CuNi4O8 (space group C2/m, #12)
functional: r²SCAN+U
capacity on filling it with Li: 62 mAh/g
mean voltage of filling it with Li: 4.28 V

MgFeF6 (space group P-1)
functional: r²SCAN+U
capacity on filling it with Li: 133 mAh/g
mean voltage of filling it with Li: 6.42 V